| Crystal | Symmetry | Case | Method | Remark | Result |
|---|---|---|---|---|---|
| HfO2 | Pca21 | C on O's site next to Si on Hf's site, charge +2, at a 4-fold site of O, C1 symmetry, local vibrational mode: the 3rd highest of 3, shared by the defect's C and Si | r²SCAN | its lab check passed, but had no case like this; the structure may be metastable in r2SCAN | mode frequency (harmonic) 841 1/cm; harmonic vibrational frequency (96-site supercell, single k-point) 844 1/cm; harmonic vibrational wavenumber after ¹²C → ¹³C isotopic substitution of the defect's C 830 1/cm; harmonic frequency with the defect's ²⁸Si replaced by ³⁰Si 838 1/cm; ¹⁸O-labelled mode wavenumber in the harmonic approximation (label replacing one ¹⁶O at 1.46 Å from the C of the defect) 831 1/cm |
| amorphous SiO2 surface with 4.1 OH groups per nm² | - | band of the Si-O stretch of OH bonded to Si (mixed with the Si-O stretch of O bonded to Ru and Si; the highest in wavenumber of 3 such; one mode per cell) at the reacting site after the step O-H* + O-Ru(C5H5)* → (O)2Ru* + CpH (earlier: RuCp2 binds at O-H and loses Cp as CpH), A_cell = 1.5 nm² | r²SCAN+rVV10 | such values missed their lab check in r2SCAN+rVV10; one small patch, and a learned potential made the glass; the product may have lower forms | harmonic normal-mode frequency 1021 1/cm; harmonic wavenumber after deuteration (H → D) 993 1/cm |
| β-Si3N4(0001) with 6.0 NH2 and 6.0 NH per nm² | - | band of the symmetric N-H stretch of weakly hydrogen-bonded NH2 bonded to Si (one mode per cell) at the reacting site before the step N-H* + SiHCl3 → N-SiHCl2* + HCl, 1.5 nm² cell | PBEsol | such values missed their lab check in r2SCAN+rVV10 | harmonic normal-mode frequency 3367 1/cm |
| bare (111)-oriented Ir | - | band of the in-plane vibration of H bonded to three Ir (the 3rd highest in wavenumber of 3 such; one mode per cell) at the reacting site after the step SiH3* → SiH2* + H* (earlier: SiH4 dissociates at its bond to H), A_cell = 1.0 nm² | PBEsol | such values missed their lab check in r2SCAN+rVV10; one H had left the Si atom beforehand, which the equation doesn't show; the product may have lower forms | harmonic normal-mode frequency 444 1/cm |
| amorphous InGaZnO4 surface with 6.9 OH groups per nm² | - | band of the O-H stretch of hydrogen-bonded OH bonded to Al and In (one mode per cell) at the reacting site before the step O-AlCl2* + H2O → O-AlCl(OH)* + HCl (earlier: AlCl3 monomer binds at O-H and loses Cl as HCl), A_cell = 1.2 nm² | r²SCAN+rVV10 | such values missed their lab check in r2SCAN+rVV10; one small patch, and a learned potential made the glass | harmonic normal-mode frequency 3057 1/cm; harmonic wavenumber after deuteration (H → D) 2230 1/cm |
| hydroxyl-terminated α-Al2O3(0001) (15.3 μ-OH/nm²) | - | band of the bend of OH bonded to two Al (mixed with the bend of OH bonded to two Al and Mo; the 4th highest in wavenumber of 7 such; one mode per cell) at the reacting site before the step O-H* + (O)2MoF4* → (O)3MoF3* + HF (earlier: MoF6 binds at O-H and loses F as HF, then the grafted group loses F as HF to another O-H), A_cell = 1.4 nm² | rev-vdW-DF2 | such values missed their lab check in r2SCAN+rVV10 | harmonic normal-mode frequency 832 1/cm |
| zinc-blende GaP | F-43m | interstitial H next to interstitial H, charge 0, D2d symmetry, local vibrational mode: the highest of 3, mainly a stretch of H-H | PBEsol at r²SCAN's lattice | - | harmonic vibrational frequency (64-site supercell, single k-point) 3801 1/cm |
| bare (110)-oriented Mo | - | band of the skeletal bend at CH bonded to two C and Ru (the lower in wavenumber of 2 such; 2 modes per cell) at the reacting site after the step RuCp2 → Ru(C5H5)* + C5H5*, A_cell = 1.1 nm² | rev-vdW-DF2 | such values missed their lab check in r2SCAN+rVV10; the product may have lower forms | mean harmonic wavenumber weighted by IR intensity 562 1/cm |
| NH2/H-terminated Si(100)-(2×1) (one of each per dimer, all NH2 on the same side of the dimer row) | - | loss peak (mostly the symmetric N-H stretch of NH2 bonded to Si) in the infrared difference spectrum (after less before, reacting groups only, field normal to the surface, 20 cm-1 line width) of the step N-H* + Hf(NEtMe)4 → N-Hf(NEtMe)3* + HNEtMe, A_cell = 1.2 nm² | r²SCAN+rVV10 | the product may have lower forms | harmonic normal-mode frequency 3479 1/cm |
| hexagonal La2O3 | - | Ge substituting for La paired with a native O interstitial, charge -1, C1 but nearly Cs symmetry, local vibrational mode: the 2nd highest of 5, mostly of atoms other than the defect's O | RPBE at r²SCAN's lattice | its lab check passed, but had no case like this; the structure may be metastable in r2SCAN; the structure changed as it relaxed | mode frequency (harmonic) 642 1/cm |
| bare GaN(10-10) surface with no adsorbates | - | band of the skeletal bend at N bonded to two C and two Ga (mixed with the skeletal bend at Ga bonded to four N; the lower in wavenumber of 2 such; one mode per cell) at the reacting site after the step Hf(NMe2)4 → Hf(NMe2)3* + NMe2*, A_cell = 1.0 nm² | PBEsol | the product may have lower forms | harmonic normal-mode frequency 399 1/cm |
| bare (0001)-oriented Ru | - | band of the C-C stretch of CH bonded to two C and Ru (mixed with the bend of CH bonded to two C and Ru; the higher in wavenumber of 2 such; one mode per cell) at the reacting site before the step C5H5* + H* → CpH (earlier: CpH dissociates at a bond to H), A_cell = 1.0 nm² | r²SCAN+rVV10 | such values missed their lab check in r2SCAN+rVV10 | harmonic normal-mode frequency 1312 1/cm |